Formula & Symmetry & System & Method & Result \\
\hline
tetragonal Sc$_5$As$_4$S & I4/m, #87 & (100)-oriented surface, 8.5 Å film & r2SCAN & mean distance to the nearest neighbour 2.619 Å; distance between the film's outermost nuclei 8.023 Å; shortest distance between two atoms 2.562 Å \\
Ag2Cu3 & P4/nmm & (101) surface, 11.3 Å film & r2SCAN & mean distance to the nearest neighbour 2.558 Å; distance between the film's outermost nuclei 10.56 Å; shortest distance between two atoms 2.386 Å \\
monoclinic BiTeS & C2/m, #12 & (001)-oriented surface, 22.5 Å film & PBEsol & mean distance to the nearest neighbour 2.653 Å; distance between the film's outermost nuclei 19.84 Å; shortest distance between two atoms 2.546 Å \\
monoclinic ordered Hf$_{0.8}$Zr$_{0.2}$S$_{1.6}$Te$_{0.4}$ & C2/m, #12 & freestanding sheet, 1 layer & HSE06+D3 & mean distance to the nearest neighbour 2.570 Å; height between the outermost atoms 4.039 Å; lattice constant a 3.704 Å; lattice constant b 31.84 Å \\
hexagonal CaLa$_2$Ag$_6$ & P6/mmm, #191 & (10$\bar{1}$0)-oriented surface, 21.4 Å film & r2SCAN & mean distance to the nearest neighbour 2.924 Å; distance between the film's outermost nuclei 19.20 Å; shortest distance between two atoms 2.734 Å \\
monoclinic Au$_6$Sn$_2$Bi & C2/c, #15 & (001)-oriented surface, 7.0 Å film & r2SCAN & mean distance to the nearest neighbour 2.782 Å; distance between the film's outermost nuclei 6.083 Å; shortest distance between two atoms 2.721 Å \\
tetragonal SrCo$_2$N$_2$ & I4/mcm, #140 & (100)-oriented surface, 9.0 Å film & r2SCAN & mean distance to the nearest neighbour 1.946 Å; distance between the film's outermost nuclei 7.710 Å; shortest distance between two atoms 1.722 Å \\
MgZrSb & - & (100)-oriented slab, about 11 Å thick (on the ordered crystal's own axes), with In for the outermost Mg & PBEsol & mean distance to the nearest neighbour 2.931 Å; height between the outermost atoms 8.936 Å; distance from a replaced site to the nearest atom of the rest of the film 3.056 Å \\